a free-standing (100) film of 6 cation layers cut from polar orthorhombic (Pca21) HfO2, polar axis c, with 2 × (O added as a peroxide) on each face per 25 Å² cell by r2SCAN+rVV10 (remark: not checked against measurements) -> surface energy σ (mean of both faces, relative to the crystal and free O2 at 0 K) 2.38 J/m2, E − E_ref (ref.: bulk monoclinic P21/c with isolated O₂ at 0 K) 669.0 meV per cation, bulk energy of the parent phase with respect to monoclinic P21/c bulk 44.8 meV per cation, adsorption energy per O atom as peroxide, relative to the bare film and O₂ (negative if favorable) 0.306 eV, magnitude of the vacuum-level offset between the two faces 0.00 eV, change in ionization potential relative to the bare film (from the bulk VBM, averaged over both surfaces) 1.09 eV
(101) surface of α-cristobalite SiO₂ with 4.9 Q³ silanols/nm², band of the O-H stretch of OH bonded to Si (the lower in wavenumber of 2 such; one mode per cell) at the reacting site before the step O-SiH2I* + H2O → O-SiH2(OH)* + HI (earlier: SiH2I2 binds at O-H and loses I as HI), 1.6 nm² cell by PBEsol (remark: not checked against measurements) -> IR intensity per cell with the field normal to the surface 180 km/mol
pseudomorphic Nb on bare θ-TaN(0001), ending in Ta, 2 monolayers by r2SCAN+rVV10 (remark: the slab's magnetism may be an artefact) -> work function 4.71 eV, nearest-neighbor distance from the first layer to substrate Ta 2.84 Å, Bader charge per atom in the first layer 0.16 e, layer-resolved Hirshfeld spin moment per atom of the top layer, absolute value 0.00 μ_B, top-layer d-band center, εd − EF 0.89 eV
polar orthorhombic (Pca21) ZrO2 with Al on 6.25% of the cation sites and compensating vacancies on 1.56% of the O sites, (001) film at +2% biaxial strain, one quasi-random Zr30Al2O63 cell, single domain, axis 1 the long one and 3 along the polarization as counted from fluorite by LDA (remark: not checked against measurements) -> effective thin-film piezoelectric coefficient d33,f (substrate-clamped, along the surface normal) -5.16 pm/V
reaction Cu(dmap)2(g) + 4 [AlH(CH3)2]2(g) → CuAl2(s) + 2 Al(dmap)(CH3)2(g) + 4 Al(CH3)3(g) + 4 H2(g), dmap: 1-dimethylamino-2-propoxide by RPBE//rev-vdW-DF2 (remark: this method missed its lab check, putting depositions too far uphill) -> electronic contribution to the reaction energy -2.61 eV, Gibbs free energy of reaction at 200 °C and 1 bar partial pressure of each gas -6.04 eV, Gibbs free energy of reaction at 300 °C and 1 bar partial pressure of each gas -6.69 eV, Gibbs free energy of reaction at 400 °C and 1 bar partial pressure of each gas -7.35 eV
a-ZrO₂, reaction Zr-O + HCl → Zr-Cl + H-O of one molecule with one Zr-O bond, at one 2.02 Å bond picked as typical, with the attacked Zr bonded to 7 O, and the leaving O to 3 Zr at angles of 107° and 145° to the bond by PBE0-D3(BJ) on r2SCAN+rVV10 geometries (remark: a learned potential made the glass; the molecule falls apart with no barrier; the attacked bond doesn't fully break) -> calculated supercell band gap at Γ in the product state 5.95 eV
ReF₆ adsorbed on the clean Cu(111) surface, coverage 1.14 per nm², intact by vdW-DF2 -> d_min(F_ads-Cu_surf) 2.18 Å
amorphous Ga-Zn oxide (Ga:Zn = 1:1), Ga atom (with a share of the trapped electrons; neighbours O at 1.82, 1.89 and 1.90 Å; nearest metal Zn at 2.41 Å; 2.09 Å from the defect) at an O vacancy holding one H (charge -1; as H on metal; the missing O was bonded to 2 Ga and 2 Zn; nearest metals Zn at 1.9 Å, Ga at 2.1 Å, Ga at 2.1 Å, Zn at 2.2 Å and Zn at 3.2 Å) by r2SCAN (remark: not checked against measurements; a learned potential made the glass; metals trap two of the electrons, and in HSE06 such forms are almost never as stable as charge +1; without the cell's charged background, about 0.2 eV higher per unit of positive charge; with the core hole its sign may differ) -> initial-state Ga 1s core-level binding energy shift relative to the Ga average in the defect-free film -0.73 eV, initial-state ΔBE(Ga 1s) vs. the same atom without the defect -0.77 eV